Q: What does HSE06 give for a (11-20)-oriented Sc4IrCu2In surface (R-3m) (9.3 Å film)?
A: The E_vac − E_F is 3.6 eV.